Computed values

[r²SCAN] monoclinic hafnium dioxide [No. 14], Zr(Hf)–F(i) center, charge -1, atom: F with 2 Hf at 2.15 to 2.29 Å, 6 O at 2.26 to 2.58 Å and 1 Zr at 2.43 Å, part of the defect: ground-state partial charge on fluorine from Bader analysis = -0.80 e